Computed values

[DSH] C2H8N4O3 in P21/c: calculated VBM–CBM gap = 9.41 eV